Calculated properties

Ti6IrBi (Pm-3), Cu substituting for Ir, 1 in 4
functional: r2SCAN
average DOS within approximately ±0.4 eV of the Fermi level: 1.009 states/eV per atom

D022 Pd3Ta (I4/mmm, #139)
functional: rev-vdW-DF2
average DOS within approximately ±0.4 eV of the Fermi level: 0.405 states/eV per atom

L12 Cu3Pt, Ca_{Pt}, site fraction 1/8
functional: HSE06
average DOS within approximately ±0.4 eV of the Fermi level: 0.222 states/eV per atom

trigonal Ga2PtMg6 (P31m, #157), Sn_{Mg} (13-fold site), site fraction 1/36
functional: r2SCAN
average DOS within approximately ±0.4 eV of the Fermi level: 0.342 states/eV per atom

rhombohedral In2Mg2Ca2Ba (R-3m, #166), Pb_{In}, site fraction 1/8
functional: PBEsol+D3(BJ)
average DOS within approximately ±0.4 eV of the Fermi level: 0.583 states/eV per atom

tetragonal NiPtRh2 (P4/mmm, #123), Ir_{Pt}, site fraction 1/8
functional: PBEsol
average DOS within approximately ±0.4 eV of the Fermi level: 1.434 states/eV per atom
M_tot per cell: 14.01 μB
largest local spin magnetic moment μ_spin: 0.823 μB

Y2Pd4Ga3Ge (P-4m2), neutral Pd-on-Ga antisite (4-fold site), 30-atom cell
functional: BEEF-vdW
average DOS within approximately ±0.4 eV of the Fermi level: 0.561 states/eV per atom

YRu2BP (Cmcm)
functional: optPBE-vdW
average DOS within approximately ±0.4 eV of the Fermi level: 0.557 states/eV per atom

orthorhombic Ga2InY5 (Fmmm, #69), Hg_{In}, site fraction 1/4
functional: PBEsol
average DOS within approximately ±0.4 eV of the Fermi level: 1.038 states/eV per atom

trigonal Sn6Au3Ni2Pd (P-3m1, #164)
functional: HSEsol
average DOS within approximately ±0.4 eV of the Fermi level: 0.335 states/eV per atom

orthorhombic GaFeGe (Fddd, #70)
functional: HSE06
average DOS within approximately ±0.4 eV of the Fermi level: 0.291 states/eV per atom
spin polarization near the Fermi level: -0.05 %
largest local spin magnetic moment μ_spin: 2.228 μB

triclinic TiNb2Ta3C6 (P-1, #2), B_{C} (next to 2 Nb, 3 Ta and 1 Ti), site fraction 1/12
functional: SG4
average DOS within approximately ±0.4 eV of the Fermi level: 0.338 states/eV per atom

trigonal AlCuPdY3Mg3 (P3, #143)
functional: r²SCAN+D3(BJ)-ATM
average DOS within approximately ±0.4 eV of the Fermi level: 0.690 states/eV per atom

tetragonal In3CuPd4 (P4/mmm, #123)
functional: LDA
average DOS within approximately ±0.4 eV of the Fermi level: 0.349 states/eV per atom

monoclinic Al2In2N3P (Pm, #6), neutral Va_{N} (site 1 of 3), calculated in a cell of 32 atoms
functional: r²SCAN+SOC
average DOS within approximately ±0.4 eV of the Fermi level: 0.115 states/eV per atom

monoclinic Ni2Al2Co2TaTi (Cm, #8)
functional: r2SCAN
average DOS within approximately ±0.4 eV of the Fermi level: 0.617 states/eV per atom

tetragonal SnCd2SiAs4 (I-42m, #121)
functional: r²SCAN+D3(BJ)+SOC
average DOS within approximately ±0.4 eV of the Fermi level: 0.113 states/eV per atom

TiMoGe4 (C2/m), Zr substituting for Ti, 1 in 6
functional: optB86b-vdW
average DOS within approximately ±0.4 eV of the Fermi level: 0.394 states/eV per atom

cubic TaTiBa2O6 (Fm-3m, #225), neutral Ta_{Ti}, calculated in a cell of 40 atoms
functional: r2SCAN
remark: doubtful
average DOS within approximately ±0.4 eV of the Fermi level: 0.238 states/eV per atom

triclinic MoTaS3Se (P1, #1)
functional: rVV10
average DOS within approximately ±0.4 eV of the Fermi level: 0.530 states/eV per atom

Sc10Sb3As3 (P-62m), Ga substituting for As, 1 in 6
functional: r2SCAN
average DOS within approximately ±0.4 eV of the Fermi level: 0.749 states/eV per atom

orthorhombic Nb2TaN3 (Imm2, #44), W_{Nb} (site 2 of 2), site fraction 1/8
functional: HSE06
average DOS within approximately ±0.4 eV of the Fermi level: 0.080 states/eV per atom

orthorhombic NiFeGe4 (Cmmm, #65)
functional: r2SCAN
average DOS within approximately ±0.4 eV of the Fermi level: 0.228 states/eV per atom
spin polarization near the Fermi level: 33.09 %
largest local spin magnetic moment μ_spin: 1.190 μB

tetragonal Al5IrTi (P4/mmm, #123)
functional: LDA
average DOS within approximately ±0.4 eV of the Fermi level: 0.446 states/eV per atom